DFT results

- RhTeS2 [R-3m], (11-20) surface, 3.5 Å film: r2SCAN meta-GGA surface energy 0.52 J/m2
- Ba4PtAg2(110) surface [C2/m, #12], 9.0 Å thick: HSE12s (remark: doubtful: it includes the strain energy of another functional's geometry) surface energy 0.49 J/m2
- Au6Ag5Cu(001) surface [Immm, #71], 6.1 Å thick: GGA-PBEsol surface energy 1.18 J/m2
- Ba2Sr6Ca(110) surface [C2/m, #12], 10.8 Å thick: r2SCAN meta-GGA surface energy 0.42 J/m2
- CaMgYZn(110) surface [F-43m, #216], 5.2 Å thick: MS1 (remark: doubtful: it includes the strain energy of another functional's geometry) surface energy 0.66 J/m2
- RuSeTe(010) surface [P2_1/c, #14], 12.3 Å thick: GGA-PBEsol surface energy 1.18 J/m2
- TaRuRhGa(100) surface [I-4m2, #119], 6.2 Å thick: GGA-PBEsol surface energy 2.65 J/m2
- magnesium orthosilicate (Mg2SiO4) [Fddd, #70], (010) surface plane, 7.0 Å thick: MACE-MPA-0+D3(BJ) (machine-learned potential) surface energy 1.25 J/m2
- Ru2RhPt(110) surface [P4mm, #99], 3.8 Å thick: r2SCAN meta-GGA surface energy 2.70 J/m2
- Zr2WGe2(100) surface [P4/mbm, #127], 13.6 Å thick: GGA-PBEsol surface energy 2.44 J/m2
- PtPd2Au [C2/m], (11-20) surface, 6.9 Å film: r2SCAN meta-GGA surface energy 1.67 J/m2
- L12 Fe3Ni(111) surface, 8.0 Å thick: EAM (force field) surface energy 1.40 J/m2
- Hf3N [P6322], (11-20) surface, 8.3 Å film: PET-MAD-S 1.6 (machine-learned potential) surface energy 2.82 J/m2
- TaMoO4(110) surface [I4_1md, #109], 7.3 Å thick: r2SCAN meta-GGA surface energy 1.41 J/m2
- SrMgCu2Zn2(11-20) surface [P-3m1, #164], 6.4 Å thick: HSE06 hybrid DFT (remark: doubtful: it includes the strain energy of another functional's geometry) surface energy 0.88 J/m2
- Hf2Nb3TiC6(100) surface [C2/m, #12], 14.3 Å thick: GGA-PBEsol surface energy 3.68 J/m2